We ran r2SCAN with a full core hole on an O atom (neighbours In at 2.07 Å (which has 5 O), In at 2.16 Å (5 O), In at 2.19 Å (6 O)) in amorphous In-Zn-O with In:Zn = 1:2 (defect-free quenched configuration #6, spectral broadening 1 eV, measured ZnO peak used as the energy calibration standard) (remark: not checked against measurements; a learned potential made the glass) and found that its O K-edge XAS peak cross-section (1st of 2 peaks) is 0.96 Mb and its X-ray absorption cross-section σ at the 2nd of 2 O K-edge peaks is 0.87 Mb. When the reaction of SiH3-SiH3 with H2O in water breaking the Si-Si bond (Si cluster model) (extra explicit H2O: 4, medium: pure water, mechanism: associative) is calculated with LC-ωPBE-D3(BJ)/SMD//B3LYP-D4 (remark: this method missed its lab check; in ωB97M-V/SMD it lies below a neighboring minimum, so is no barrier from that side), the G_rel of the 1st TS (Si–O formation with 2-fold H transfer, 25 °C, separated reactants as reference) is 114.1 kJ/mol. We ran HISS on amorphous gallium zinc oxide (Ga:Zn = 2:1 in atomic ratio) with interstitial oxygen (at a site where it rests at charge 0 as a peroxide ion, with O bonded to Ga at 1.90 Å, and O bonded to Zn at 2.05 Å, Zn at 2.08 Å, Ga at 2.19 Å, Fermi level at the conduction band minimum, against ½O2) (remark: a learned potential made the glass; not checked against measurements, and a related check on crystals missed; one site in one model) and found that its E^f (q = 0) is 0.88 eV. When cleavage along a (111) plane decorated with He interstitials in Rh [Fm-3m] (He coverage 4.0 atoms nm⁻² or 1 per 4 primitive 1×1 cells, no net cell charge, cleavage through a 2.19 Å interlayer gap) is calculated with r2SCAN+rVV10 on r2SCAN geometries (remark: not checked against measurements; r2SCAN probably overstates the clean faces' magnetism), the E_seg per He atom (bulk → relaxed cleavage surface, negative values weaken cohesion) is -5.13 eV, the relative change in relaxed W_sep vs. the pure crystal is -61.7 % and the Griffith work of fracture after relaxation (both fracture surfaces together) is 2.04 J/m^2.